When NbNiAs(001) surface (space group No. 62) (14.4 Å film) is calculated with hybrid DFT (HSE06), the workfunction is 4.04 eV.

We ran PET-MAD-S 1.6 (machine-learned potential) on Te substituting for Sb in RbGaSbH (space group P3m1) (1 in 9) and found that its substitutional energy is -0.50 eV.